Compound; Space group; Theory; Electron band mass [m₀]
NaC₃H₂O₃N₃·H₂O; P1̄; r2SCAN+rVV10; 6.50
C₁₀H₁₂N₂OS₂; P1̄; r2SCAN+rVV10; 6.50